DFT results

| formula | space group | case | theory | lowest zone-center optical phonon frequency (negative if imaginary) [cm-1] |
|---|---|---|---|---|
| Lu2Ti2O7 | C2/m | -3% uniaxial strain along [001] | PET-OMat-S (machine-learned potential) | 102.2 |